With r2SCAN, we obtain for glassy (HfO₂)₀.₆₅(ZrO₂)₀.₃₅ (remark: a learned potential made the glass) a static relative permittivity εr of 20.549. With r2SCAN, we obtain for glassy 53Nb₂O₅·47Ta₂O₅ (remark: a learned potential made the glass) a static relative permittivity εr of 21.845. With r2SCAN, we obtain for amorphous Hf54Nb24Zr22 oxide (remark: a learned potential made the glass) a static relative permittivity εr of 20.612. Calculations on amorphous Al55Si37Ti8 oxide with r2SCAN (remark: a learned potential made the glass) yield a static relative permittivity εr of 7.180. Calculations on amorphous Sn63Ga22Zn15 oxide with r2SCAN (remark: a learned potential made the glass) yield a static relative permittivity εr of 15.054. Calculations on glassy 36.1Ga₂O₃·49SnO₂·15ZnO with r2SCAN (remark: a learned potential made the glass) yield a static relative permittivity εr of 13.636. Calculations on glassy Si₅₇N₄₃ (density 2.342 g/cm³) with r2SCAN (remark: a learned potential made the glass) yield a static relative permittivity εr of 10.119. Calculations on glassy 80HfO₂·20TiO₂ with r2SCAN (remark: a learned potential made the glass) yield a static relative permittivity εr of 21.754. With r2SCAN, we obtain for amorphous Si68H23N9 at 2.137 g/cm³ (remark: a learned potential made the glass) a static relative permittivity εr of 12.803. Calculations on glassy 30.7In₂O₃·39.2SiO₂·30.1SnO₂ with r2SCAN (remark: a learned potential made the glass) yield a static relative permittivity εr of 11.077. With r2SCAN, we obtain for glassy 37.9Al₂O₃·29MgO·24.8SiO₂·8.3CaO (remark: a learned potential made the glass) a static relative permittivity εr of 7.949. With r2SCAN, we obtain for glassy 42.4SiO₂·40ZnO·17.6B₂O₃ (remark: a learned potential made the glass) a static relative permittivity εr of 6.235. With r2SCAN, we obtain for amorphous Ge26As19Sn5Te50 (remark: a learned potential made the glass) a static relative permittivity εr of 27.365. With r2SCAN, we obtain for glassy Al₀.₅₂Hf₀.₄₈O₀.₇₉₉N₀.₆₂₈ (remark: a learned potential made the glass) a static relative permittivity εr of 16.425. With r2SCAN, we obtain for amorphous Hf57W30La8Ta5 oxide (remark: a learned potential made the glass) a static relative permittivity εr of 16.129. Calculations on glassy 44.9B₂O₃·37.7SiO₂·17.4ZrO₂ with r2SCAN (remark: a learned potential made the glass) yield a static relative permittivity εr of 4.858.